Crystal	Space group	Method	Result
CdTi2	I4/mmm	vdW-DF-C09	electronic DOS in a window of about ±0.2 eV centered on the Fermi energy 0.636 states/eV per atom; Fermi-surface average of vF 2.859 10⁵ m/s
Ga2N4ScY	Cmmm	r²SCAN+rVV10	electronic DOS in a window of about ±0.2 eV centered on the Fermi energy 0.072 states/eV per atom
ZrVC2	P4/mmm	r2SCAN	electronic DOS in a window of about ±0.2 eV centered on the Fermi energy 0.468 states/eV per atom; Fermi-surface average of vF 4.179 10⁵ m/s
CSiW2	P-6m2	PBE	electronic DOS in a window of about ±0.2 eV centered on the Fermi energy 0.327 states/eV per atom; Fermi-surface average of vF 4.786 10⁵ m/s